- double perovskite Ba2YBiO6: r2SCAN meta-GGA (remark: without LO-TO splitting) highest zone-center phonon 719 cm-1